- film of MgCu2 on 4H-SiC(0001): r2SCAN with HSE06 band edges (remark: this method failed its lab check) electron barrier 1.68 eV, hole barrier 1.46 eV
- film of ZrNi2Ga on diamond(110): r2SCAN with HSE06 band edges (remark: this method failed its lab check) electron barrier 4.11 eV, hole barrier 1.19 eV
- film of In on InAlAs2(001): r2SCAN with HSE06 band edges (remark: this method failed a lab check: a barrier's change between two contacts on one III–V crystal; this method failed a lab check: a barrier's change between two nitrides or other such compounds on Si or Ge) electron barrier 0.72 eV, hole barrier 0.64 eV
- film of Lu5Si3 on Si(111), with F segregation: r2SCAN with HSE06 band edges (remark: this method failed its lab check) electron barrier 0.12 eV, hole barrier 1.00 eV
- film of NiBi2 on Ge(001): r2SCAN with HSE06 band edges (remark: this method failed its lab check) electron barrier 0.59 eV, hole barrier 0.07 eV
- TiSb2(112) on a CaSc2O4(100) substrate: r2SCAN+rVV10 with HSE06 band edges (remark: this method failed a lab check: a barrier's change between two metals on one substrate) electron barrier 2.11 eV, hole barrier 3.09 eV
- Ti5Si3(10-10) on a monoclinic HfZrO4(001) [ferroelectric hafnia (100)] substrate: r2SCAN+rVV10 with HSE06 band edges (remark: this method failed a lab check: a barrier's change between two metals on one substrate) electron barrier 1.15 eV, hole barrier 4.57 eV
- film of TiZn2 on 4H-SiC(000-1): r2SCAN with HSE06 band edges (remark: this method failed its lab check) electron barrier 1.05 eV, hole barrier 2.08 eV
- CuMnAs(100) on a hexagonal BN(0001) substrate: r2SCAN+rVV10 with HSE06 band edges (remark: this method failed a lab check: a barrier's change between two metals on one substrate) electron barrier 2.43 eV, hole barrier 3.09 eV
- P42/n Zr3Si(100) on I4/mmm Sr2ZnN2(001): r2SCAN+rVV10 with HSE06 band edges (remark: this method failed a lab check: a barrier's change between two metals on one substrate) electron barrier 0.25 eV, hole barrier 1.37 eV
- Rh(001) coating on bixbyite-type In2O3(110): r2SCAN+rVV10 with HSE06 band edges electron barrier -0.07 eV
- film of LaIr2 on CdTe(001): r2SCAN with HSE06 band edges (remark: this method failed its lab check) electron barrier 0.07 eV, hole barrier 1.18 eV